Simulation summary

| crystal | symmetry | theory | lattice thermal conductivity along the most conductive direction at 300 K (BTE, r2SCAN) [W/m·K] |
|---|---|---|---|
| LuHO | P2<sub>1</sub>/c | r²SCAN | 29.66 |